crystal optics for second-harmonic generation (r²SCAN+rVV10's bands, shifted to HSE06's gap) gives tetragonal Ag$_2$BeS$_4$Sn (#82) (wavelength: 1550) a birefringence at 1550 nm of 0.039 and a short-wavelength phase-matching limit of the SHG output of 1130 nm.